1. Rb5Sb2P2(001) (C2/m, #12): r2SCAN ionization energy 1.92 eV
2. Al2O3(120) (Pna21, #33): r2SCAN ionization energy 6.91 eV
3. chalcopyrite CuInS2(110) (I-42d, #122): r2SCAN ionization energy 5.19 eV; vs measured: CuInS2 (I-42d): ionisation energy = 5.05 eV
4. ScAsS(001) (P4/nmm, #129): r2SCAN+rVV10 ionization energy 5.70 eV
5. orthorhombic MgSiN2(100): r2SCAN+rVV10 ionization energy 4.95 eV
6. rock-salt BaO (Fm-3m), (100) surface: r2SCAN+rVV10 ionization energy 3.23 eV; vs measured: BaO (Fm-3m): ionisation energy = 5 eV (photoemission threshold)
7. AgV2O6(01-1) (P-1, #2): r2SCAN ionization energy 7.54 eV
8. CaHf(AsO4)2 (C2/m), (10-1) surface: r2SCAN+rVV10 ionization energy 7.57 eV
9. SrZrN2(001) (P4/nmm, #129): r2SCAN+rVV10 ionization energy 2.75 eV
10. LiCaAl3N4(100) (I41/a, #88): r2SCAN ionization energy 2.68 eV
11. MgIn2GeN4(102) (I-42m, #121): r2SCAN ionization energy 5.05 eV
12. NiMnO2F2(010) (P2/c, #13): r2SCAN+U ionization energy 6.77 eV
13. BaO3(010) (Aea2, #41): r2SCAN+rVV10 ionization energy 4.71 eV
14. BaLaGaO4 (Cmc21), (010) surface: r2SCAN ionization energy 3.88 eV
15. CuBeGaSe3(010) (Cm, #8): r2SCAN ionization energy 5.35 eV
16. Cs2GeTe4(101) (Pnma, #62): r2SCAN ionization energy 4.03 eV